DFT results

v2-sregTM predicts that Al₂ZnAu₂La (P-3m1) has a near-Fermi-level density of states (DOS, window half-width ≈ 0.2 eV) of 0.504 states/eV per atom.
HISS gives the (100) surface of CaPdCuGa2 (I-4m2) (4.2 Å film) a near-Fermi-level density of states (DOS, window half-width ≈ 0.2 eV) of 0.443 states/eV per atom.
HSE predicts that GaCu₄Te₅ (R3m) has a near-Fermi-level density of states (DOS, window half-width ≈ 0.2 eV) of 0.476 states/eV per atom.
GGA-PBEsol predicts that a sheet of Al₃GaN₃Sb (P3m1) (1 monolayer) (remark: doubtful) has a near-Fermi-level density of states (DOS, window half-width ≈ 0.2 eV) of 0.221 states/eV per atom.
rVV10 gives a sheet of Pd5BiSe2 (I4/mmm) (1 layer) a near-Fermi-level density of states (DOS, window half-width ≈ 0.2 eV) of 0.634 states/eV per atom.
r²SCAN predicts that a (11-20)-oriented AuPd₂Ba surface (R-3m) (6.9 Å slab) has a near-Fermi-level density of states (DOS, window half-width ≈ 0.2 eV) of 0.370 states/eV per atom.
MS-B86bl gives the (10-10) surface of Zr3CoNi2Al3 (P-62m) (11.7 Å film) a near-Fermi-level density of states (DOS, window half-width ≈ 0.2 eV) of 0.771 states/eV per atom.
TM predicts that Cd₂OTe (I-42d) has a near-Fermi-level density of states (DOS, window half-width ≈ 0.2 eV) of 0.140 states/eV per atom.
GGA-PBEsol gives the (010) surface of Nb2Co3Ag (Ama2) (4.1 Å film) a near-Fermi-level density of states (DOS, window half-width ≈ 0.2 eV) of 1.249 states/eV per atom, a DOS spin polarization near E_F of -13.19 % and a maximum local spin moment of 1.284 Bohr magnetons.
HSE predicts that AuMg₂Ba (R3m) has a near-Fermi-level density of states (DOS, window half-width ≈ 0.2 eV) of 0.531 states/eV per atom and a ⟨v_F⟩ of 5.988 10⁵ m/s.
r²SCAN gives SnGe₈C (R3m) a near-Fermi-level density of states (DOS, window half-width ≈ 0.2 eV) of 0.074 states/eV per atom.
mBEEF predicts that the (11-20) surface of V2AlC (R3m) (8.6 Å film) has a near-Fermi-level density of states (DOS, window half-width ≈ 0.2 eV) of 0.591 states/eV per atom.
HSE gives HfMnIr2 (Fm-3m) a near-Fermi-level density of states (DOS, window half-width ≈ 0.2 eV) of 0.123 states/eV per atom, a DOS spin polarization near E_F of 93.49 % and a maximum local spin moment of 4.352 Bohr magnetons.
HSE12 predicts that the (001) surface of V2Pt (I4/mmm) (11.8 Å film) has a near-Fermi-level density of states (DOS, window half-width ≈ 0.2 eV) of 0.801 states/eV per atom.
r²SCAN+D3(BJ)-ATM gives a (100)-oriented Sc₄AsS₃ surface (I4/mmm) (13.1 Å slab) (remark: doubtful) a near-Fermi-level density of states (DOS, window half-width ≈ 0.2 eV) of 0.552 states/eV per atom.
HSE gives GaAg₂PdY₄ (R-3m) a near-Fermi-level density of states (DOS, window half-width ≈ 0.2 eV) of 0.571 states/eV per atom.
GGA-PBEsol predicts that a (11-20)-oriented W₄C₃ surface (R-3m) (6.0 Å slab) has a near-Fermi-level density of states (DOS, window half-width ≈ 0.2 eV) of 0.550 states/eV per atom.
r²SCAN+SOC gives a sheet of NbZr₂Se₆ (C2/m) (1 monolayer) a near-Fermi-level density of states (DOS, window half-width ≈ 0.2 eV) of 0.367 states/eV per atom.
BEEF-vdW predicts that the (100) surface of LaYBC2 (I4mm) (5.6 Å film) has a near-Fermi-level density of states (DOS, window half-width ≈ 0.2 eV) of 0.681 states/eV per atom.
r²SCAN predicts that a (10-10)-oriented Ru₅Ta surface (P-62m) (16.4 Å slab) has a near-Fermi-level density of states (DOS, window half-width ≈ 0.2 eV) of 1.013 states/eV per atom.
rVV10 gives a (110)-oriented RuTaHf₂ surface (P4/mmm) (11.3 Å slab) a near-Fermi-level density of states (DOS, window half-width ≈ 0.2 eV) of 0.942 states/eV per atom.
r²SCAN predicts that a (001)-oriented Mo₈WTa₃ surface (Immm) (4.8 Å slab) has a near-Fermi-level density of states (DOS, window half-width ≈ 0.2 eV) of 1.567 states/eV per atom.
r²SCAN gives CuPd₅Mg₄ (P4/mmm) a near-Fermi-level density of states (DOS, window half-width ≈ 0.2 eV) of 0.276 states/eV per atom.
vdW-DF gives a (110)-oriented L10 RhV surface (21.0 Å slab) a near-Fermi-level density of states (DOS, window half-width ≈ 0.2 eV) of 1.135 states/eV per atom.
LDA predicts that a (100) film of Zn₂AgPt₂ (around 7 Å in thickness, indices relative to the ordered structure's axes, outermost Pt exchanged for Pd) has a near-Fermi-level density of states (DOS, window half-width ≈ 0.2 eV) of 0.338 states/eV per atom.
HSE predicts that the (10-10) surface of Ta4W5 (P-3m1) (3.9 Å film) (remark: doubtful) has a near-Fermi-level density of states (DOS, window half-width ≈ 0.2 eV) of 0.675 states/eV per atom.
r²SCAN predicts that a (11-20)-oriented Sn₂Pd₃Mg₂ surface (R3m) (9.0 Å slab) has a near-Fermi-level density of states (DOS, window half-width ≈ 0.2 eV) of 0.398 states/eV per atom.
rVV10 predicts that a sheet of NbSn3S8 (C2/m) (2 layers) (remark: doubtful: the cells may differ in a second way, such as a distortion that only some of them made, so their differences needn't come from the stated change) has a near-Fermi-level density of states (DOS, window half-width ≈ 0.2 eV) of 0.191 states/eV per atom.
r²SCAN gives a (001)-oriented MoV surface (Fd-3m) (10.6 Å slab) a near-Fermi-level density of states (DOS, window half-width ≈ 0.2 eV) of 0.852 states/eV per atom, a DOS spin polarization near E_F of 16.30 % and a maximum local spin moment of 2.249 Bohr magnetons.
HSE gives a (001) film of ordered Ba₀.₅Sr₀.₅ (thickness t ≈ 10 Å) a near-Fermi-level density of states (DOS, window half-width ≈ 0.2 eV) of 1.008 states/eV per atom.
r²SCAN+D3(BJ) predicts that a (010)-oriented Ga surface (Cmcm) (8.0 Å slab) has a near-Fermi-level density of states (DOS, window half-width ≈ 0.2 eV) of 0.458 states/eV per atom.
r²SCAN gives a (10-10)-oriented Co₂RhLa₆ surface (P-31m) (12.1 Å slab) a near-Fermi-level density of states (DOS, window half-width ≈ 0.2 eV) of 1.056 states/eV per atom.